| Crystal | System | Method | Remark | Result |
|---|---|---|---|---|
| gaseous CrS2 | name: chromium disulfide | PBE0-D3(BJ)//ωB97X-D3(BJ) | not checked against measurements; the double hybrid and the other functionals disagree | EA_v 3.01 eV; adiabatic electron affinity (AEA) 3.30 eV |
| gaseous PtI2 | name: platinum diiodide | PBE0-D3(BJ)//ωB97X-D3(BJ) | not checked against measurements; probably a little low, as the bonds to iodine come out too short | EA_v 3.32 eV; vertical detachment energy of the anion 3.50 eV |
| gaseous SiOF2 | name: difluorooxosilicon | B2GP-PLYP-D3(BJ)//ωB97X-D3(BJ) | not checked against measurements | EA_v 0.47 eV; adiabatic electron affinity (AEA) 1.52 eV; vertical detachment energy of the anion 2.76 eV |
| gaseous YI2 | name: yttrium diiodide | PBE0-D3(BJ)//ωB97X-D3(BJ) | not checked against measurements; probably a little low, as the bonds to iodine come out too short | EA_v 1.38 eV; vertical detachment energy of the anion 1.58 eV |
| gaseous RhOI | name: iodooxorhodium | PBE0-D3(BJ)//ωB97X-D3(BJ) | not checked against measurements; probably a little low, as the bonds to iodine come out too short | EA_v 2.34 eV; vertical detachment energy of the anion 3.23 eV |
| gaseous IrI3 | name: iridium triiodide | ωB97M-V//ωB97X-D3(BJ) | not checked against measurements; a ground state's spin is unsure; probably a little low, as the bonds to iodine come out too short | EA_v 2.89 eV; vertical detachment energy of the anion 3.61 eV |
| gaseous Ni(MeCp)(OH) | name: hydroxo(methylcyclopentadienyl)nickel | PBE0-D3(BJ)//ωB97X-D3(BJ) | not checked against measurements; the double hybrid and the other functionals disagree | EA_v 0.49 eV; adiabatic electron affinity (AEA) 0.90 eV; vertical detachment energy of the anion 1.48 eV |
| gaseous Mo(CO)(NO) | name: carbonyl(nitrosyl)molybdenum | ωB97M-V//ωB97X-D3(BJ) | not checked against measurements; the double hybrid and the other functionals disagree; a ground state's spin is unsure; spin-contaminated | EA_v 1.12 eV; adiabatic electron affinity (AEA) 1.17 eV |
| gaseous HfI3 | name: hafnium triiodide | CCSD(T)//ωB97X-D3(BJ) | not checked against measurements; probably a little low, as the bonds to iodine come out too short | EA_v 1.39 eV |
| gaseous Ge(O)H2 | name: dihydridooxogermanium | r²SCAN-D4//ωB97X-D3(BJ) | not checked against measurements | EA_v 0.64 eV; adiabatic electron affinity (AEA) 1.21 eV; vertical detachment energy of the anion 1.97 eV |
| gaseous Pd(OAc) | name: (acetato)palladium | ωB97M-V//ωB97X-D3(BJ) | not checked against measurements; lacks the spin-orbit correction | EA_v 0.77 eV |
| gaseous Cu(OH)(Me-amd) | name: (N,N'-dimethylacetamidinato)(hydroxo)copper | r²SCAN-D4//ωB97X-D3(BJ) | not checked against measurements; the double hybrid and the other functionals disagree | EA_v 0.83 eV; adiabatic EA (anion rearranges during geometry optimization) 1.91 eV |